First-principles data

DFT (LDA) run on Sn8Se7S (Cm) (remark: doubtful: it includes the strain energy of another functional's geometry) finished: ΔH_mix relative to SnS (Pnma) and SnSe (Pnma) = 2.813 meV/atom